At the Boltzmann equation in PET-MAD, on a structure that the potential relaxed and DFT didn't level, hexagonal BeOsMo3O8 in No. 186 (temperature: 300) shows a direction-averaged lattice thermal conductivity at room temperature from the phonon BTE with a machine-learning interatomic potential of 10.91 W m⁻¹ K⁻¹, a maximum directional lattice thermal conductivity κ_lat at room temperature (BTE with MLIP force constants) of 11.80 W m⁻¹ K⁻¹, a phonon thermal conductivity κ_ph in the direction where it is lowest, from the Boltzmann equation with an ML potential at room temperature of 9.15 W m⁻¹ K⁻¹, a lattice thermal conductivity anisotropy ratio κ_max/κ_min at room temperature (BTE, machine-learned potential) of 1.29, a mean lattice contribution to the thermal conductivity at room temperature with all elements monoisotopic (Boltzmann equation, machine-learnt potential) of 11.25 W m⁻¹ K⁻¹ and a mean relative phonon linewidth at room temperature (BTE, machine-learning potential) of 0.72 %.